formula & space group & method & remark & E$_{form}$ [eV atom⁻¹] \\
\hline
CuPdPtFe & No. 216 & HSE & doubtful: it includes the strain energy of another functional's geometry & -0.38 \\
NiCo$_2$W & No. 123 & GGA-PBEsol & - & -0.07 \\